Q: What does DFT (r2SCAN) give for C1 Sc5 in #166?
A: The net magnetic moment μ is 0.39 μB/atom.